Simulation summary

r²SCAN gives Ba<sub>5</sub>Nb<sub>2</sub>O<sub>9</sub> (I4/mmm) a mean atomic volume of 16.8 Å³/atom.
r2SCAN+rVV10 predicts that rock salt terbium monotelluride has a bulk modulus K of 72 GPa.
r²SCAN gives zinc blende ruthenium carbide (temperature: 300) a max. principal κ<sub>L</sub> (300 K, BTE, r2SCAN) of 133.06 W m⁻¹ K⁻¹, a r2SCAN-BTE orientationally averaged lattice thermal conductivity at room temperature in the isotopically pure limit of 168.26 W m⁻¹ K⁻¹, a four-phonon (4ph) share of scattering among the phonons responsible for heat transport at room temperature from the Peierls–Boltzmann equation in r2SCAN of 7.0 %, a cutoff MFP giving half of the total lattice thermal conductivity at room temperature by the BTE with the r2SCAN meta-GGA of 204.9 nm, a lattice contribution to the thermal conductivity along a at room temperature (Boltzmann transport, r2SCAN functional) of 133.06 W m⁻¹ K⁻¹ and a b-axis κ<sub>l</sub> at room temperature obtained by solving the BTE with the r²SCAN functional of 133.06 W m⁻¹ K⁻¹.
Boltzmann equation in r2SCAN gives Be3SiAs2Se2 (P-4m2) a coherence fraction κ<sub>C</sub>/(κ<sub>P</sub> + κ<sub>C</sub>) at room temperature from r2SCAN BTE calculations of 1.10 %, a r2SCAN Boltzmann-transport lattice thermal conductivity anisotropy (highest/lowest direction) at room temperature of 1.90, a worst-direction phonon thermal conductivity k<sub>ph</sub> at room temperature (Boltzmann transport, r2SCAN) of 47.55 W m⁻¹ K⁻¹, a mean phonon Γ/ω at room temperature (r2SCAN BTE) of 0.24 %, an average lattice thermal conductivity at room temperature from the Boltzmann transport equation with r2SCAN of 75.97 W m⁻¹ K⁻¹ and a r²SCAN κ<sub>l</sub>,avg at room temperature and grain size d = 20 nm of 9.93 W m⁻¹ K⁻¹.
r2SCAN+rVV10 predicts that Cd<sub>4</sub>BeSe<sub>5</sub> (I-4) has a lattice contribution to the thermal conductivity along a at room temperature (Boltzmann transport, r2SCAN functional) of 4.14 W m⁻¹ K⁻¹, a b-axis κ<sub>l</sub> at room temperature obtained by solving the BTE with the r²SCAN functional of 4.14 W m⁻¹ K⁻¹, a lattice contribution to the c-axis thermal conductivity at room temperature from Boltzmann transport theory at the r2SCAN level of 3.33 W m⁻¹ K⁻¹, a cutoff MFP giving half of the total lattice thermal conductivity at room temperature by the BTE with the r2SCAN meta-GGA of 166.2 nm, a r2SCAN-BTE orientationally averaged lattice thermal conductivity at room temperature in the isotopically pure limit of 3.91 W m⁻¹ K⁻¹ and a four-phonon (4ph) share of scattering among the phonons responsible for heat transport at room temperature from the Peierls–Boltzmann equation in r2SCAN of 17.6 %.
r²SCAN predicts that the (10-14) facet of MgAl<sub>2</sub>SiO<sub>6</sub> (R3) (remark: may be polar) has a surface energy of 1.77 J m-2.
r2SCAN+rVV10 predicts that In2SnTa2O6 (Cmcm) has a width of the transparency window above the lowest plasmon of 0.45 eV, a spectral width of the hyperbolic region of 2.95 eV, a C* value in CIELAB colour space of 4, a L* colour parameter of 83, an a* (+ red, − green) of -1 and a CIELAB yellow-blue coordinate b* of 4.
r2SCAN+rVV10 gives the (210) facet of BPH<sub>6</sub> (Pmn2<sub>1</sub>) a surface energy of 0.12 J m-2.
r2SCAN+U gives LiCuO (I4/mmm) a magnetic moment of 0.00 μ_B/atom.
r²SCAN predicts that SiB<sub>2</sub>O<sub>5</sub> (Pbam) has a magnetic moment of 0.00 μ_B/atom.
r²SCAN predicts that the (11-21) facet of aluminum antimonide (AlSb) (P6<sub>3</sub>mc) (remark: may be polar) has a surface energy of 0.78 J m-2.
r2SCAN, for the best-conducting or the mean polarisation predicts that epsilon-Cu<sub>15</sub>Si<sub>4</sub> has a lowest plasmon energy for the most conductive or the average polarisation of 17.17 eV.